First-principles data

wet-etch step in which HF in water breaks the Si-Ge bond of the SiGe cluster model SiH2(GeH3)-GeH3, 2 further explicit waters, etchant at 1 mol/L, associative path
functional: ωB97M-V/SMD//B3LYP-D4
remark: this method missed its lab check; ωB97M-V's barriers for Ge and SiGe are far above those from measured etch rates
Gibbs energy barrier at 25 °C (largest rise from the reactants or any minimum reached first): 105.4 kJ/mol
log10 of the Eyring rate per bond in s⁻¹ (25 °C, 1 mol/L of etchant): -5.7
log10 of the second-order Eyring rate constant per bond in L mol⁻¹ s⁻¹ (25 °C, dilute limit): -5.7

cleavage of the Si–H bond in Si(SiH3)3-H (Si cluster model) by aqueous HF2⁻, no further explicit waters, etchant at 1 mol/L, associative path
functional: r2SCAN-D4/SMD//B3LYP-D4
remark: this method missed its lab check; with so few waters the barrier may be far off
Gibbs energy barrier at 25 °C (largest rise from the reactants or any minimum reached first): 77.3 kJ/mol
log10 of the Eyring rate per bond in s⁻¹ (25 °C, 1 mol/L of etchant): -0.8

wet-etch step in which HF in water breaks the Si-O bond of the SiO2 cluster model SiF3-OSi(OH)3, 1 further explicit water, etchant at 1 mol/L, an alternative to the lowest path found, associative path
functional: PBE0-D3(BJ)/SMD//B3LYP-D4
remark: this method missed its lab check; a structure keeps a stray imaginary mode
Gibbs energy barrier at 25 °C (largest rise from the reactants or any minimum reached first): 52.5 kJ/mol

cleavage of Si-O in Si(CH2CH2CF3)(OH)2-OSiH3(aq) under acid hydrolysis by H3O⁺, cluster model of a low-k dielectric film or silane monolayer, 3 further explicit waters, etchant at 1 mol/L, associative path
functional: ωB97M-V/SMD//B3LYP-D4
remark: this method missed its lab check; probably too high, as the hydronium must stay beside the bond
Gibbs energy barrier at 25 °C (largest rise from the reactants or any minimum reached first): 97.2 kJ/mol
log10 of the Eyring rate per bond in s⁻¹ (25 °C, 1 mol/L of etchant): -4.2
log10 of the second-order Eyring rate constant per bond in L mol⁻¹ s⁻¹ (25 °C, dilute limit): -4.2

aqueous-phase B–N bond cleavage of B(NH2)2–NHB(NH2)2 by the OH⁻ anion (cluster model of boron nitride), 3 further explicit waters, etchant at 1 mol/L, associative path
functional: ωB97M-V/C-PCM//B3LYP-D4
remark: this method missed its lab check
Gibbs energy barrier at 25 °C (largest rise from the reactants or any minimum reached first): 111.4 kJ/mol
log10 of the Eyring rate per bond in s⁻¹ (25 °C, 1 mol/L of etchant): -6.7

aqueous oxidation of the Si-Si bond of SiF3-SiH2PH2 (a cluster model of phosphorus-doped silicon) by HO2⁻, 3 further explicit waters, etchant at 1 mol/L, multistep oxidation
functional: ωB97M-V/SMD//B3LYP-D4
remark: this method missed its lab check
Gibbs energy barrier at 25 °C (largest rise from the reactants or any minimum reached first): 36.7 kJ/mol
log10 of the Eyring rate per bond in s⁻¹ (25 °C, 1 mol/L of etchant): 6.4

aqueous oxidation of the Ge-Ge bond of Ge(OGeH3)(GeH3)2-GeH3 (a cluster model of germanium under its native oxide) by H2O2, 3 further explicit waters, etchant at 1 mol/L, an alternative to the lowest path found, multistep oxidation
functional: ωB97M-V/C-PCM//B3LYP-D4
remark: this method missed its lab check; ωB97M-V's barriers for Ge and SiGe are far above those from measured etch rates
Gibbs energy barrier at 25 °C (largest rise from the reactants or any minimum reached first): 154.7 kJ/mol

the aqueous cleavage of the Si-N bond of Si(NH2)3-NH2 (a cluster model of silicon nitride) by OH⁻, no further explicit waters, etchant at 1 mol/L, associative path
functional: PBE0-D3(BJ)/SMD//B3LYP-D4
remark: this method missed its lab check; with so few waters the barrier may be far off; ωB97M-V's Si-N barriers are far below those from measured etch rates
Gibbs energy barrier at 25 °C (largest rise from the reactants or any minimum reached first): 79.4 kJ/mol
log10 of the Eyring rate per bond in s⁻¹ (25 °C, 1 mol/L of etchant): -1.1

oxidation of the Si–H bond in the silicon cluster model SiH(SiH3)2–H by HO2⁻ in aqueous solution, no further explicit waters, etchant at 1 mol/L, multistep oxidation
functional: LC-ωPBE-D3(BJ)/SMD//B3LYP-D4
remark: this method missed its lab check; with so few waters the barrier may be far off
Gibbs energy barrier at 25 °C (largest rise from the reactants or any minimum reached first): 78.5 kJ/mol
log10 of the Eyring rate per bond in s⁻¹ (25 °C, 1 mol/L of etchant): -1.0

the aqueous cleavage of the Ti-N bond of Ti(OH)3-NH2 (a cluster model of the oxidised surface of a nitride of Ti) by HO2⁻ (keeping its O-O bond), 3 further explicit waters, etchant at 1 mol/L, an alternative to the lowest path found, a path on which the metal first binds the new group
functional: r2SCAN-D4/SMD//B3LYP-D4
remark: this method missed its lab check; the metal has fewer neighbors than in many solids, so may react far more easily than its film; the metal may hold too few waters; ωB97M-V's barriers on metals are below measured ones
Gibbs energy barrier at 25 °C (largest rise from the reactants or any minimum reached first): 20.5 kJ/mol

the aqueous cleavage of the Si-O bond of Si(OH)-O at a corner of the cage Si4O6, whose other corners bear H (a cluster model of SiO2) by H3PO4, 3 further explicit waters, etchant at 1 mol/L, associative path
functional: ωB97M-V/SMD//B3LYP-D4
remark: this method missed its lab check
Gibbs energy barrier at 25 °C (largest rise from the reactants or any minimum reached first): 58.3 kJ/mol
log10 of the Eyring rate per bond in s⁻¹ (25 °C, 1 mol/L of etchant): 2.6
log10 of the second-order Eyring rate constant per bond in L mol⁻¹ s⁻¹ (25 °C, dilute limit): 2.6

aqueous cleavage of the Si-O bond of Si(OH)2F-OH by HF2⁻ with NH4⁺, 3 further explicit waters, etchant at 1 mol/L, its parts already together, associative path
functional: DLPNO-CCSD(T)/CBS//B3LYP-D4 plus ωB97M-V/SMD solvation
remark: this method missed its lab check
Gibbs energy barrier at 25 °C (largest rise from the reactants or any minimum reached first): 34.8 kJ/mol
log10 of the Eyring rate per bond in s⁻¹ (25 °C, 1 mol/L of preassociated etchant): 6.7

oxidation of the Ge-Ge bond in the Ge(GeH3)3-GeH3 cluster (a model for germanium) by CH3C(O)OOH in the presence of HF in aqueous medium, 3 further explicit waters, etchant at 1 mol/L, its parts already together, one-step oxidation
functional: r2SCAN-D4/SMD//B3LYP-D4
remark: this method missed its lab check; B3LYP-D4 and ωB97M-V disagree, so the saddle may be misplaced; ωB97M-V's barriers for Ge and SiGe are far above those from measured etch rates
Gibbs energy barrier at 25 °C (largest rise from the reactants or any minimum reached first): 98.8 kJ/mol
log10 of the Eyring rate per bond in s⁻¹ (25 °C, 1 mol/L of preassociated etchant): -4.5

the aqueous cleavage of the Ge-Si bond of Ge(SiH3)2(OH)-SiH3 (a cluster model of SiGe) by HF with H3O⁺, 3 further explicit waters, etchant at 1 mol/L, its parts already together, an alternative to the lowest path found, dissociative path
functional: PBE0-D3(BJ)/SMD//B3LYP-D4
remark: this method missed its lab check; rough, as a constrained structure stands in for a saddle; ωB97M-V's barriers for Ge and SiGe are far above those from measured etch rates
Gibbs energy barrier at 25 °C (largest rise from the reactants or any minimum reached first): 173.7 kJ/mol

oxidation in aqueous solution of the Si-Si bond in Si(OH)-Si at a corner atom of a ten-silicon-atom cage capped with H, mimicking a (111) face, by ClO⁻ ions, 3 further explicit waters, etchant at 1 mol/L, an alternative to the lowest path found, multistep oxidation
functional: LC-ωPBE-D3(BJ)/SMD//B3LYP-D4
remark: this method missed its lab check; only the oxidant's O transfer was searched, and its Cl transfer may be much faster
Gibbs energy barrier at 25 °C (largest rise from the reactants or any minimum reached first): 83.7 kJ/mol

aqueous oxidation of an edge SiH2-Si linkage in an H-terminated 10-atom Si cluster that represents the (100) surface, by H2O2 in the presence of the F⁻ ion, 3 further explicit waters, etchant at 1 mol/L, its parts already together, multistep oxidation
functional: r2SCAN-D4/SMD//B3LYP-D4
remark: this method missed its lab check
Gibbs energy barrier at 25 °C (largest rise from the reactants or any minimum reached first): 63.1 kJ/mol
log10 of the Eyring rate per bond in s⁻¹ (25 °C, 1 mol/L of preassociated etchant): 1.7

Si-O cleavage by aqueous HO2⁻ (O-O bond preserved) in a Si(OSiH3)3-OH cluster representing SiO2, 3 further explicit waters, etchant at 1 mol/L, an alternative to the lowest path found, associative path
functional: r2SCAN-D4/SMD//B3LYP-D4
remark: this method missed its lab check
Gibbs energy barrier at 25 °C (largest rise from the reactants or any minimum reached first): 72.8 kJ/mol

wet-etch step in which H3PO4 in water breaks the Zn-S bond of the ZnS cluster model Zn(OH)(H2O)2-SH, 3 further explicit waters, etchant at 1 mol/L, an alternative to the lowest path found, a path on which the metal first binds the new group
functional: LC-ωPBE-D3(BJ)/SMD//B3LYP-D4
remark: this method missed its lab check; the metal has fewer neighbors than in many solids, so may react far more easily than its film; the metal may hold too few waters; ωB97M-V's barriers on metals are below measured ones
Gibbs energy barrier at 25 °C (largest rise from the reactants or any minimum reached first): 59.4 kJ/mol

GeH(OH)2-GeH3 as a germanium cluster model, Ge-Ge bond oxidized by H2O2(aq) with HF(aq), 3 further explicit waters, etchant at 1 mol/L, its parts already together, multistep oxidation
functional: ωB97M-V/C-PCM//B3LYP-D4
remark: this method missed its lab check; ωB97M-V's barriers for Ge and SiGe are far above those from measured etch rates
Gibbs energy barrier at 25 °C (largest rise from the reactants or any minimum reached first): 117.1 kJ/mol
log10 of the Eyring rate per bond in s⁻¹ (25 °C, 1 mol/L of preassociated etchant): -7.7

oxidation of the Si–Si bond in the silicon cluster model SiF3-SiH(SiH3)2 by HO2⁻ in aqueous solution, 3 further explicit waters, etchant at 1 mol/L, a second alternative to the lowest path found, multistep oxidation
functional: ωB97M-V/C-PCM//B3LYP-D4
remark: this method missed its lab check; rough, as a constrained structure stands in for a saddle
Gibbs energy barrier at 25 °C (largest rise from the reactants or any minimum reached first): 70.1 kJ/mol

aqueous-phase scission of the cadmium–selenium bond in Cd(OH)(H2O)2-SeH (a molecular model for CdSe) by the OH⁻ ion, 3 further explicit waters, etchant at 1 mol/L, hydrolysis
functional: r2SCAN-D4/SMD//B3LYP-D4
remark: this method missed its lab check; the metal has fewer neighbors than in many solids, so may react far more easily than its film; the metal may hold too few waters; ωB97M-V's barriers on metals are below measured ones
Gibbs energy barrier at 25 °C (largest rise from the reactants or any minimum reached first): 61.6 kJ/mol
log10 of the Eyring rate per bond in s⁻¹ (25 °C, 1 mol/L of etchant): 2.0

Si-Br scission by HF2⁻ (aq., Si(SiH3)3-Br cluster for post-halogen-etch Si), 6 further explicit waters, etchant at 1 mol/L, associative path
functional: PBE0-D3(BJ)/SMD//B3LYP-D4
remark: this method missed its lab check
Gibbs energy barrier at 25 °C (largest rise from the reactants or any minimum reached first): 31.1 kJ/mol
log10 of the Eyring rate per bond in s⁻¹ (25 °C, 1 mol/L of etchant): 7.3

the aqueous oxidation of the Ga-P bond of Ga(OH)2(H2O)-PH2 (a cluster model of GaP) by H2O2, 4 further explicit waters, etchant at 1 mol/L, multistep oxidation
functional: LC-ωPBE-D3(BJ)/SMD//B3LYP-D4
remark: this method missed its lab check; the metal has fewer neighbors than in many solids, so may react far more easily than its film; the metal may hold too few waters; ωB97M-V's barriers on metals are below measured ones
Gibbs energy barrier at 25 °C (largest rise from the reactants or any minimum reached first): 119.5 kJ/mol
log10 of the Eyring rate per bond in s⁻¹ (25 °C, 1 mol/L of etchant): -8.1

NH4⁺-assisted cleavage by F⁻ of the Si–O bond in a Si(OSiH3)(OH)2-OH cluster representing SiO2 in water, 3 further explicit waters, etchant at 1 mol/L, its parts already together, associative path
functional: LC-ωPBE-D3(BJ)/SMD//B3LYP-D4
remark: this method missed its lab check
Gibbs energy barrier at 25 °C (largest rise from the reactants or any minimum reached first): 62.0 kJ/mol
log10 of the Eyring rate per bond in s⁻¹ (25 °C, 1 mol/L of preassociated etchant): 1.9

cleavage of the Si-C bond in SiF3-CH2OH by aqueous HF2⁻, a cluster model for as-deposited and plasma-treated low-k dielectrics, 3 further explicit waters, etchant at 1 mol/L, associative path
functional: ωB97M-V/SMD//B3LYP-D4
remark: this method missed its lab check
Gibbs energy barrier at 25 °C (largest rise from the reactants or any minimum reached first): 105.0 kJ/mol
log10 of the Eyring rate per bond in s⁻¹ (25 °C, 1 mol/L of etchant): -5.6
log10 of the second-order Eyring rate constant per bond in L mol⁻¹ s⁻¹ (25 °C, dilute limit): -1.8

the aqueous cleavage of the Ti-O bond of Ti(OH)3-OTi(OH)3 (a cluster model of TiO2) by H3PO4, no further explicit waters, etchant at 1 mol/L, a path on which the metal first binds the new group
functional: ωB97M-V/SMD//B3LYP-D4
remark: this method missed its lab check; the metal has fewer neighbors than in many solids, so may react far more easily than its film; the metal may hold too few waters; ωB97M-V's barriers on metals are below measured ones; forms with a further bridge, which can be much lower, were left out
Gibbs energy barrier at 25 °C (largest rise from the reactants or any minimum reached first): 58.5 kJ/mol
log10 of the Eyring rate per bond in s⁻¹ (25 °C, 1 mol/L of etchant): 2.5

the aqueous cleavage of the Sc-N bond of Sc(OH)2(H2O)-NHSc(OH)2(H2O) (a cluster model of ScN) by HCl, 3 further explicit waters, etchant at 1 mol/L, its parts already together, a path on which the metal first binds the new group
functional: PBE0-D3(BJ)/SMD//B3LYP-D4
remark: this method missed its lab check; the metal has fewer neighbors than in many solids, so may react far more easily than its film; the metal may hold too few waters; ωB97M-V's barriers on metals are below measured ones; forms with a further bridge, which can be much lower, were left out
Gibbs energy barrier at 25 °C (largest rise from the reactants or any minimum reached first): 61.5 kJ/mol
log10 of the Eyring rate per bond in s⁻¹ (25 °C, 1 mol/L of preassociated etchant): 2.0

wet-etch step in which HF in water breaks the Y-O bond of the Y2O3 cluster model YCl2(H2O)-OY(OH)2(H2O), 3 further explicit waters, etchant at 1 mol/L, a path on which the metal first binds the new group
functional: LC-ωPBE-D3(BJ)/SMD//B3LYP-D4
remark: this method missed its lab check; another path, with a much lower barrier, may be taken instead; the metal has fewer neighbors than in many solids, so may react far more easily than its film; the metal may hold too few waters; ωB97M-V's barriers on metals are below measured ones; forms with a further bridge, which can be much lower, were left out
Gibbs energy barrier at 25 °C (largest rise from the reactants or any minimum reached first): 49.8 kJ/mol
log10 of the Eyring rate per bond in s⁻¹ (25 °C, 1 mol/L of etchant): 4.1

aqueous cleavage of the Si-O bond of SiF3-OSO2OH (a cluster model of SiO2 in sulfuric acid) by water (helped by H3PO4), 3 further explicit waters, etchant at 1 mol/L, associative path
functional: ωB97M-V/C-PCM//B3LYP-D4
remark: this method missed its lab check; a lower path may exist
Gibbs energy barrier at 25 °C (largest rise from the reactants or any minimum reached first): 31.5 kJ/mol

the aqueous cleavage of the Zr-O bond of Zr(OH)3-OZr(OH)3 (a cluster model of ZrO2) by HF, 6 further explicit waters, etchant at 1 mol/L, a path on which the metal first binds the new group
functional: ωB97M-V/C-PCM//B3LYP-D4
remark: this method missed its lab check; the vibrations don't confirm a saddle; the metal has fewer neighbors than in many solids, so may react far more easily than its film; the metal may hold too few waters; ωB97M-V's barriers on metals are below measured ones; forms with a further bridge, which can be much lower, were left out
Gibbs energy barrier at 25 °C (largest rise from the reactants or any minimum reached first): 66.6 kJ/mol
log10 of the Eyring rate per bond in s⁻¹ (25 °C, 1 mol/L of etchant): 1.1

aqueous Si-Si bond oxidation by H2O2 with added NH3 in the SiHF2-SiH3 cluster used to model silicon, 3 further explicit waters, etchant at 1 mol/L, its parts already together, multistep oxidation
functional: ωB97M-V/C-PCM//B3LYP-D4
remark: this method missed its lab check
Gibbs energy barrier at 25 °C (largest rise from the reactants or any minimum reached first): 32.9 kJ/mol
log10 of the Eyring rate per bond in s⁻¹ (25 °C, 1 mol/L of preassociated etchant): 7.0

Ga–N bond breaking in Ga(NH2)2(NH3)-NHGa(NH2)2(NH3) (GaN model cluster) by H2O2(aq) with its O–O bond retained, 3 further explicit waters, etchant at 1 mol/L, a path on which the metal first binds the new group
functional: LC-ωPBE-D3(BJ)/SMD//B3LYP-D4
remark: this method missed its lab check; the metal has fewer neighbors than in many solids, so may react far more easily than its film; the metal may hold too few waters; ωB97M-V's barriers on metals are below measured ones; forms with a further bridge, which can be much lower, were left out
Gibbs energy barrier at 25 °C (largest rise from the reactants or any minimum reached first): 42.6 kJ/mol
log10 of the Eyring rate per bond in s⁻¹ (25 °C, 1 mol/L of etchant): 5.3